Simulation summary

transition-state theory on PBEsol predicts that a single Mo adatom on Cu(111) with Co in a quarter of its top layer (remark: not checked against measurements; functionals disagree on its spin; the added element's arrangement is assumed) has a rate per path of hopping in the easiest direction (25 °C) of 1.6e-09 s⁻¹, a rate per path of hopping in the easiest direction (100 °C) of 3.1e-05 s⁻¹, a rate per path of hopping in the easiest direction (250 °C) of 2.4 s⁻¹ and a rate per path of hopping in the easiest direction (400 °C) of 1200 s⁻¹. transition-state theory on RPBE with PBEsol's prefactor gives a single W adatom on two layers of pseudomorphic Ru on Rh(111) (remark: not checked against measurements; the added element's arrangement is assumed) a rate per path of hopping in the easiest direction (25 °C) of 160 s⁻¹, a rate per path of hopping in the easiest direction (100 °C) of 18000 s⁻¹, a rate per path of hopping in the easiest direction (250 °C) of 3.9e+06 s⁻¹ and a rate per path of hopping in the easiest direction (400 °C) of 7.6e+07 s⁻¹.